DFT results

At the HSE06 on r²SCAN geometries level, an H atom (neighbours In at 1.80 Å (which has 4 O), In at 2.04 Å (3 O); nearest O at 2.82 and 2.86 Å) at an O vacancy holding one H (charge 0; as H on metal; the missing O was bonded to 4 In; nearest metals In at 2.2 Å, In at 2.3 Å, In at 2.6 Å, In at 2.7 Å and Ga at 3.6 Å) in a-InGaZnO4 at a low density of 5.53 g/cm³ (remark: a learned potential made the glass; this form is never the stable one in HSE06) shows a net s spin on the atom (in its PAW sphere) of 0.005 electrons.